{"compound": "low-density amorphous structure of InGaZnO₄ at 5.53 grams per cubic centimetre", "system": "In atom (bonded to 5 O; 3.50 Å from the defect) at interstitial H (charge +1; as a hydroxyl; nearest metals Zn at 2.5 Å, Zn at 2.5 Å, In at 2.8 Å, Zn at 3.4 Å and In at 3.5 Å)", "method": "LAK on r²SCAN geometries", "remark": "such values missed their lab check, which had only other elements; a learned potential made the glass; the sign means little, as η is near 1", "quadrupole coupling C_Q of ¹¹⁵In [MHz]": -228}